ScLiSn [F-43m, #216]; PBE; formation energy: -0.35 eV/atom
ZnTiCTe [R3m, #160]; r2SCAN; formation energy: 0.16 eV/atom
Ru$_2$IrNi$_2$Al$_5$ [P4mm, #99]; PBEsol; formation energy: -0.73 eV/atom
Zr$_2$TiCrN$_4$ [P2/m, #10]; PET-OMat-S (machine-learned potential); formation energy: -1.40 eV/atom
SiP$_2$O$_7$ [P6$_3$/m, #176], relaxed from P63; PBE+D3(BJ); formation energy: -2.13 eV/atom
WAlN2 [P63/mmc]; PET-MAD-S 1.6 (machine-learned potential); formation energy: -0.79 eV/atom
Ir$_2$PtPdSi$_4$ [Pm, #6]; LDA (remark: doubtful: it includes the strain energy of another functional's geometry); formation energy: -0.76 eV/atom
GeSiC$_2$ [P3m1, #156], P3m1 ordering, 38% unlike pairs; LDA (remark: doubtful: it includes the strain energy of another functional's geometry); formation energy: 0.08 eV/atom
MgCuBiBr [P4/mmm, #123]; LDA; formation energy: -0.18 eV/atom
ErPtCu$_4$ [F-43m, #216]; PET-OMat-S (machine-learned potential); formation energy: -0.42 eV/atom
Ir3PdGeSi3 [Pm]; r2SCAN; formation energy: -0.65 eV/atom
Au$_3$Cu$_3$Sn$_2$ [P-6m2, #187]; revTPSS (remark: doubtful: it includes the strain energy of another functional's geometry); formation energy: -0.04 eV/atom
Bi$_3$Se$_4$, sheet; PBE; formation energy: -0.31 eV/atom
MgZnSe$_2$ [P6$_3$mc, #186]; MACE-MPA-0+D3(BJ) (machine-learned potential); formation energy: -0.96 eV/atom
NbP [I41md]; r2SCAN; formation energy: -1.10 eV/atom
SnTiS$_4$ [P3m1, #156]; PBE+D3(BJ); formation energy: -0.95 eV/atom
CsLiPb$_2$Cl$_6$ [P4/mmm, #123]; LDA; formation energy: -1.52 eV/atom
Hf2SrBaO6 [Imm2]; LDA (remark: doubtful: it includes the strain energy of another functional's geometry); formation energy: -3.71 eV/atom
HfZr3O8 [Pmm2]; SCAN (remark: doubtful: it includes the strain energy of another functional's geometry); formation energy: -3.83 eV/atom
Mg2Zn3S3Se2 [R3m]; PBEsol; formation energy: -0.96 eV/atom
FeCoPtNi [Pmmm]; BLYP (remark: doubtful: it includes the strain energy of another functional's geometry); formation energy: -0.08 eV/atom
Mn2CrAs2O9 [Iba2]; PBE+U; formation energy: -1.83 eV/atom
MgHfO$_3$ [Cm, #8]; SevenNet-l3i5 (machine-learned potential); formation energy: -3.12 eV/atom
YV$_3$O$_6$ [R3, #146]; r2SCAN+D3(BJ); formation energy: -2.92 eV/atom